Computed values

## ordered Ba0.5Sr1.5NiH4 (space group Amm2)
r²SCAN results
energy of mixing from Sr2NiH4 and Ba2NiH4 in the I4/mmm structure: 6.847 meV/atom